Calculated properties

Calculations on the reaction Rh(C2H4)2(acac)* → Rh(C2H4)(acac)* + C2H4* on Rh(111) (acac: acetylacetonate) with RPBE//rev-vdW-DF2 (remark: it probably has a faster way to split; DFT didn't follow the whole path; the reactant is unbound in this method, so this means little) yield an activation barrier from the adsorbed reactant of 0.51 eV.
Calculations on the reaction SiCH3* → CH3* + Si* on Si-terminated hexagonal MoSi2(10-11) with optB88-vdW//rev-vdW-DF2 (remark: the same calculation in rev-vdW-DF2 missed its lab check) yield an activation barrier from the adsorbed reactant of 1.49 eV.
With optB88-vdW//rev-vdW-DF2, we obtain for the reaction SiH2F2* → SiHF2* + H* on Si-terminated C49-TiSi2(021) (axes a < c < b) (remark: the same calculation in rev-vdW-DF2 missed its lab check) an activation barrier from the adsorbed reactant of 0.12 eV and an energy of the transition state relative to the gas-phase reactant of -0.10 eV.
Calculations on the reaction AlHCl2* → AlHCl* + Cl* on Ru(0001) with rev-vdW-DF2 (remark: this method missed its lab check; the saddle is mainly another motion than the bond's breaking) yield an activation barrier from the adsorbed reactant of 0.08 eV and an energy of the transition state relative to the gas-phase reactant of -2.86 eV.
Calculations on the reaction Ti(HN(CH3)2)N* → TiN* + HN(CH3)2* on N/Ti-terminated TiN(100) with optB88-vdW//rev-vdW-DF2 (remark: the same calculation in rev-vdW-DF2 missed its lab check) yield an activation barrier from the adsorbed reactant of 0.73 eV.
Calculations on CoSi2(110), Co/Si-terminated: cyclo[CH(SiCl2)CHCHCHCH]* → cyclo[CH(SiCl)CHCHCHCH]* + Cl* with RPBE//rev-vdW-DF2 yield an activation barrier from the adsorbed reactant of 0.26 eV.
Calculations on *CH3CHC(O)CCHC → *CH2CHC(O)CCHC + *H over Mo(110) with RPBE//rev-vdW-DF2 yield an activation barrier from the adsorbed reactant of 0.43 eV.
Calculations on the reaction AlHF* → AlH* + F* on Al/Rh-terminated RhAl(110) with RPBE//rev-vdW-DF2 (remark: a bond is so stretched that an adsorbate may be little more than its pieces) yield an activation barrier from the adsorbed reactant of 1.45 eV.
With optB88-vdW//rev-vdW-DF2, we obtain for bond cleavage in MoO(NH)Cl3* yielding MoO(NH)Cl2* and Cl* on the Mo/N-terminated (001) facet of β-phase Mo2N (remark: the same calculation in rev-vdW-DF2 missed its lab check) an activation barrier from the adsorbed reactant of 0.06 eV.
With rev-vdW-DF2, we obtain for CHCHCH_ads → CHCHC_ads + H_ads on silicon-terminated tetragonal WSi2(112) (remark: this method missed its lab check) an activation barrier from the adsorbed reactant of 0.81 eV.
Calculations on AlH2Cl* → AlH2* + Cl* on Al/Ir-terminated IrAl(110) with rev-vdW-DF2 (remark: this method missed its lab check; a bond is so stretched that an adsorbate may be little more than its pieces) yield an activation barrier from the adsorbed reactant of 0.84 eV.
Calculations on SiF* + * → F* + Si* on Ir(111), with * a surface site with optB88-vdW//rev-vdW-DF2 (remark: the same calculation in rev-vdW-DF2 missed its lab check) yield an activation barrier from the adsorbed reactant of 2.01 eV.